When Hf substituting for Sc in ScAgZn2 [Fm-3m] (1 in 8) is calculated with SOGGA11, the substitution energy is 0.75 eV.

When As substituting for Si (site 2 of 3) in La2Pt3NiSi4 [C222] (1 in 12) is calculated with BEEF-vdW (remark: doubtful: it includes the strain energy of another functional's geometry), the substitution energy is 0.58 eV.

When In substituting for Zn (site 1 of 3) in Cd5Zn3Se6Te2 [R3m] (1 in 9) is calculated with HSE06 (remark: doubtful: it includes the strain energy of another functional's geometry), the substitution energy is 1.01 eV.

We ran MACE-MPA-0 (machine-learned potential) on Al substituting for Ga (site 1 of 3) in Ca2IrPd3Ga4 [C222] (1 in 12) and found that its substitution energy is -0.17 eV.

We ran GGA-PBEsol on a substitutional Pt impurity at the Ge site in manganese gallium germanide MnGaGe [P4/nmm] (site fraction 1/8) and found that its substitution energy is -0.60 eV.

When a substitutional Sc impurity at the La site in lithium lanthanum iron oxide LiLa2FeO6 [R-3] (site fraction 1/8) is calculated with HSE06 (remark: not the ground state; doubtful: it includes the strain energy of another functional's geometry), the substitution energy is 1.29 eV.

When a substitutional Au impurity at the Pt site (site 3 of 4) in intermetallic Nb2Pt9Al [P4/mmm] (site fraction 1/18) is calculated with PET-OMat-S (machine-learned potential), the substitution energy is 1.26 eV.

We ran MACE-MPA-0 (machine-learned potential) on a substitutional Mn impurity at the Si site (site 2 of 2) in 4H-SiC (site fraction 1/16) and found that its substitution energy is 2.40 eV.